Computed values

strontium metavanadate (C2/c) was studied in DFT-PBEsol (remark: doubtful), where its harmonic average of the effective mass of holes over crystal directions equals 4.247 mₑ.
Li substituting for Ag (site 2 of 2) in Co2AgCu2 (P3m1) (25% Li) was studied in HSE12, where its electronic density of states near the Fermi level (within about 0.4 eV) equals 0.256 states/eV per atom, its degree of spin polarisation around EF equals -17.36 %, its cell spin magnetic moment equals 16.3 Bohr magnetons and its largest atomic spin magnetic moment equals 2.243 Bohr magnetons.
A (100) slab of AlZn2BaGe (I4mm) (film thickness 8.9 Å) was studied in DFT-r2SCAN, where its electronic density of states near the Fermi level (within about 0.2 eV) equals 0.439 states/eV per atom.
MnAgBr3 (C2/m) was studied in DFT-PBEsol, where its total magnetic moment per atom equals 1.00 μB per atom.
Vanadium on the Ta site (site 4 of 4) in MoTa4S10 (R3m) (doped with 8.33% vanadium) was studied in r²SCAN+D3(BJ) (remark: doubtful), where its electronic density of states near the Fermi level (within about 0.4 eV) equals 0.424 states/eV per atom, its degree of spin polarisation around EF equals -4.76 % and its cell spin magnetic moment equals 2.881 Bohr magnetons.
SnAuHf4N2 (P-6m2) was studied in SevenNet-l3i5 (machine-learned potential), where its formation energy per atom equals -1.10 eV atom⁻¹.
Cr on the Mo site (site 2 of 2) in VMo3Se8 (P-6m2) (substituted fraction x = 1/9) was studied in DFT-HSE06 (remark: doubtful), where its cell spin magnetic moment equals 3 Bohr magnetons and its largest atomic spin magnetic moment equals 2.492 Bohr magnetons.
The (001) surface of Nb2V2C3 (C2/m) (14.9 Å film) was studied in DFT-PBEsol, where its electron work function equals 3.83 eV.